DFT results

Pt$_{3}$S$_{3}$Te$_{2}$Se, sheet, +1% in-plane biaxial strain by PBE -> energy relative to the unstrained cell 1.869 meV/atom, mean in-plane stress, positive in tension 0.847 N/m